At the PBE level, SnZrBa2O6 (P4/mmm) (P4/mmm order with 67% unlike pairs) shows an energy per atom referenced to the Fm-3m atomic arrangement of 7.471 meV per atom.
According to PET-OMat-S (machine-learned potential), Zn2MgTe3 (P3m1) (-0.8% biaxial strain in the (11-20) plane) has a strain-induced change in total energy of 0.848 meV per atom and an avg. in-plane stress (+ = tension) of -0.555 GPa.
According to PBEsol, FeCoSi4 (R-3m) (+1.2% biaxial strain in the (0001) plane) has an atomic volume of 12.9 Å³ per atom.
According to optB86b-vdW, Ti2AuCuSi4 (P-4m2) (at 15 GPa) has a computed band-gap energy of 0.00 eV.